## PdAl2 in Fm-3m, +6.75% shear strain between [110] and [001]
rSCAN results
mean density of states in a window of roughly ±0.2 eV centred on EF: 0.367 states/eV per atom
mean carrier speed at the Fermi energy: 10.80 10⁵ m/s
energy difference ΔE with respect to the unstrained lattice: 9.546 meV per atom
shearing stress (τ): 2.782 GPa

## NaAg3TiS4 in P-43m
MACE-MPA-0 (machine-learned potential) results
Voigt–Reuss–Hill shear modulus: 9.90 GPa
polycrystalline Young's modulus (Hill): 26.59 GPa
elastic constant C11: 46.72 GPa
elastic constant C12: 19.03 GPa
elastic constant C44: 7.89 GPa
Hill-averaged Poisson ratio: 0.343

## Co2CuSi2 in P4/mbm
DFT-r2SCAN results
electron-phonon resistivity at 300 K: 13.3 uOhm cm

## BaRhGe3 in I4mm
WC results
remark: doubtful: it includes the strain energy of another functional's geometry
heat of formation: -0.62 eV per atom

## Cd2GeSe4 in I-42m
DFT (LDA) results
average volume per atom: 26.3 Å^3/atom

## ordered In0.4Ga0.6P0.4As0.6 in Imm2, +1% (001) biaxial strain
DFT-PBEsol results
energy difference ΔE with respect to the unstrained lattice: 1.472 meV per atom
mean in-plane normal stress in the tension-positive convention: 0.984 GPa

## ordered Zr0.5Ti0.5Al3 in P-6m2
optB86b-vdW results
mean density of states in a window of roughly ±0.2 eV centred on EF: 0.599 states/eV per atom

## CoPt5Fe2 in I4/mmm
DFT-r2SCAN results
magnetization M: 1.36 Bohr magnetons per atom